DFT results

| Crystal | Space group | Functional | Atomic volume [Å³ per atom] |
|---|---|---|---|
| orthorhombic Ba3CeTe7 | Imm2 | r2SCAN+rVV10 | 38 |
| orthorhombic InGaF6 | Pbcn | r2SCAN | 13 |